{"formula": "the gas-phase dissociative ionization e⁻ + TaCl5(CO) → TaCl4(CO) + Cl⁺ + 2 e⁻", "xc": "PBE0-D3(BJ)//ωB97X-D3(BJ)", "remark": "not checked against measurements", "0 K thermochemical threshold energy [eV]": 16.38}
{"formula": "the gas-phase dissociative ionization e⁻ + OCH2CF3 → CF3CH2 + O⁺ + 2 e⁻", "case": "parent molecule: 2,2,2-trifluoroethoxyl radical", "xc": "ωB97M-V//ωB97X-D3(BJ)", "remark": "not checked against measurements; unsure, as CCSD(T) disagrees", "0 K thermochemical threshold energy [eV]": 17.74}
{"formula": "OsF⁻ + O dissociation channel of electron attachment to an isolated OsOF molecule", "xc": "PBE0-D3(BJ)//ωB97X-D3(BJ)", "remark": "not checked against measurements", "0 K thermochemical threshold energy [eV]": 4.22}
{"formula": "reaction ZrF₂(OH)(g) + e⁻ → ZrF₂(g) + OH⁻(g)", "xc": "r2SCAN-D4//ωB97X-D3(BJ)", "remark": "not checked against measurements; a ground state's spin is unsure", "0 K thermochemical threshold energy [eV]": 4.01}
{"formula": "gas-phase dipolar dissociation e⁻ + Ru(C₄H₆)(CO) → Ru(C₄H₆)⁻ + CO⁺ + e⁻", "case": "ligand: butadiene", "xc": "CCSD(T)//ωB97X-D3(BJ)", "remark": "not checked against measurements; some of this molecule's thresholds have a large triples correction", "0 K thermochemical threshold energy [eV]": 15.76}
{"formula": "e + CuF(NH₂) → F + Cu(NH₂)+ + 2e (dissociative ionization, gas phase)", "xc": "CCSD(T)//ωB97X-D3(BJ)", "remark": "not checked against measurements", "0 K thermochemical threshold energy [eV]": 12.11}
{"formula": "the gas-phase dissociative ionization e⁻ + SiMe2(SH) → SiMe(SH) + CH3⁺ + 2 e⁻", "xc": "CCSD(T)//ωB97X-D3(BJ)", "remark": "not checked against measurements", "0 K thermochemical threshold energy [eV]": 11.98}
{"formula": "the gas-phase dissociative ionization e⁻ + GeH3(iBu) → GeH2(iBu)⁺ + H + 2 e⁻", "xc": "PBE0-D3(BJ)//ωB97X-D3(BJ)", "remark": "not checked against measurements", "0 K thermochemical threshold energy [eV]": 10.30}
{"formula": "F⁻ production by DEA to gas-phase InF₂I with InFI as the neutral fragment", "xc": "r2SCAN-D4//ωB97X-D3(BJ)", "remark": "not checked against measurements", "0 K thermochemical threshold energy [eV]": 1.06}
{"formula": "dipolar dissociation (DD) channel e⁻ + MnI(CO)₄ → I⁻ + [Mn(CO)₄]⁺ + e⁻ (gas phase)", "xc": "B2GP-PLYP-D3(BJ)//ωB97X-D3(BJ)", "remark": "not checked against measurements; a ground state's spin is unsure", "0 K thermochemical threshold energy [eV]": 7.86}
{"formula": "gas-phase dissociative electron attachment e⁻ + B(NHMe)3 → B(NHMe)2 + NHMe⁻", "xc": "ωB97M-V//ωB97X-D3(BJ)", "remark": "not checked against measurements", "0 K thermochemical threshold energy [eV]": 4.75}
{"formula": "gas-phase dissociative electron attachment e⁻ + ZnMe(Me-amd) → Zn(Me-amd)⁻ (rearranged) + CH3", "case": "Me-amd: N,N'-dimethylacetamidinato", "xc": "ωB97M-V//ωB97X-D3(BJ)", "remark": "not checked against measurements", "0 K thermochemical threshold energy [eV]": 1.82}